DFT results

Co2PtSi2 (P4/mbm), (100) surface, 9.9 Å slab by HSE06 hybrid DFT -> net magnetization 0.43 μB per atom
ScHf3Ir12 (P4/mmm), H_i[0], supercell of 32 atoms by r2SCAN meta-GGA -> largest displacement magnitude among host-lattice atoms 0.084 angstrom
CoCuSnBi (P3m1), V_Cu[0], 36-site supercell, all Δμ = 0 relative to the elemental phases by HSE06 hybrid DFT (remark: doubtful: it includes the strain energy of another functional's geometry) -> E_form 0.57 eV
Sc3HfZr2Ir6 (Cmmm) by PET-OMat-S (machine-learned potential) -> speed of sound (shear waves, polycrystal) 2.213 km/s, θ_D from elastic constants 285.0 K
AgCuAl4 (P3m1) by EAM (force field) -> lowest optical-branch frequency at the BZ center (negative for an imaginary mode) 55.97 cm^-1
Mg2Cd3S3Te2 (R3m), (11-20) surface, 4.3 Å slab by WC (remark: doubtful: it includes the strain energy of another functional's geometry) -> surface energy γ 0.35 J/m²
Ba3Si2As4 (C2/c) by DFT-LDA -> theoretical bandgap 0.84 eV
MoWCoNi4Cu (I4mm) by DFT (PBEsol) -> net magnetization 0.29 μB per atom
ZrAuCu4 (F-43m), V_Cu[0], supercell of 24 atoms by DFT (PBEsol) -> DOS within ~0.4 eV of E_F 0.436 states/eV per atom
LaCoNiAs2, (100) film, approximately 8 Å thick by PBEsol+DMFT -> long-time d-shell moment in the paramagnet (maximum over sites) 0.476 Bohr magnetons, largest instantaneous d-shell moment m_inst 1.448 Bohr magnetons, quasiparticle mass enhancement 1/Z 1.400
RhCo2Al4 (R-3m), V_Rh[0], 28-site supercell, all Δμ = 0 relative to the elemental phases by DFT (PBEsol) -> E_form 2.62 eV
AgBC4N4 (P-43m), P_N, 1 out of 16 by r²SCAN+D3(BJ) -> theoretical maximum bandgap in the neighbourhood of the Fermi energy 3.826 eV, theoretical highest occupied to lowest unoccupied eigenvalue gap 3.826 eV
Ir8Co (I4/mmm), V_Ir[0] (next to 2 Co and 10 Ir), Ir-rich environment, 27 atoms per supercell by r2SCAN meta-GGA -> E_form 1.56 eV
La2Rh4AgSb3 (P-4m2), Ba_La, 1 out of 8 by r²SCAN+rVV10 -> DOS within ~0.4 eV of E_F 0.584 states/eV per atom
Cs2KMoBrCl5 (I4mm) by r2SCAN meta-GGA (remark: doubtful) -> conduction-band effective mass 1.97 m0
Ca2MgRh4As3 (P-4m2) by r2SCAN meta-GGA -> lattice parameter a 4.092 angstrom, lattice constant c 10.65 angstrom
1T-HfS2 (P-3m1), Ga_Hf, 1 out of 9 by HSE06+D3(BJ) -> substitutional energy 5.25 eV
Cu2RhSe4 (P2/m), (001) surface, 17.1 Å film by HSE06 hybrid DFT -> DOS within ~0.2 eV of E_F 0.315 states/eV per atom
Cs2MnF2Cl4 (I4/mmm), (100) surface, 10.3 Å slab by r2SCAN meta-GGA -> largest atomic spin magnetic moment 2.676 Bohr magnetons
PbFCl-type CaHCl, O_Cl, 1 out of 16 by optPBE-vdW -> M_tot per cell 0.998 Bohr magnetons, largest atomic spin magnetic moment 0.614 Bohr magnetons
In2TiO5 (Cmcm) by GW (G0W0@r²SCAN) -> theoretical maximum bandgap in the neighbourhood of the Fermi energy 3.959 eV, theoretical highest occupied to lowest unoccupied eigenvalue gap 3.959 eV
Al2CS (I-42d), (110) surface, 7.1 Å film by HISS (remark: doubtful: it includes the strain energy of another functional's geometry) -> surface energy γ 1.67 J/m²
Fe2Al3Si (Fd-3m), Ge_Al, 1 out of 12 by PET-OMat-S (machine-learned potential) -> substitutional energy 0.90 eV
La3Y2ScTe6 (C2/m), neutral Te-on-Y antisite, 36-atom cell, from the pure elements by SevenNet-0 (machine-learned potential) -> E_form 0.93 eV
BaPt4Pd8 (C2/m), Pt_i[0], 26-site supercell, all Δμ = 0 relative to the elemental phases by r²SCAN+D3(BJ)-ATM -> E_form 1.93 eV
Zr3Co2Cu (P4/mmm) by EAM (force field) -> bulk modulus B_0 126 GPa
Hf2N2Se (Immm) by r2SCAN meta-GGA -> V/N 17.5 Å³ per atom
InGa2BP4 (Pm) by HSE06 hybrid DFT -> mixing enthalpy with respect to Pmm2 Ga3BP4 and Pmm2 In3BP4 24.79 meV per atom
RbTlBr3 (R-3), Hg substituting for Tl (site 1 of 2), 1 in 6 by HSE06 hybrid DFT -> theoretical maximum bandgap in the neighbourhood of the Fermi energy 0.978 eV, theoretical highest occupied to lowest unoccupied eigenvalue gap 0.000 eV
AgSbTe2 (Fd-3m), (110) surface, 6.0 Å film by DFT-LDA -> IP 4.46 eV
PrIrGe (Pnma), (010) surface, 4.4 Å slab by GAM (remark: doubtful: it includes the strain energy of another functional's geometry) -> surface energy γ 0.68 J/m²
NaCu2N (P4/mmm) by r2SCAN meta-GGA -> crystal density 4.051 g/cm³, mean nearest-neighbour (NN) spacing 2.003 angstrom, average bond length from Cu to its 2 closest atoms 1.861 angstrom, average bond length from Na to its 2 closest atoms 2.426 angstrom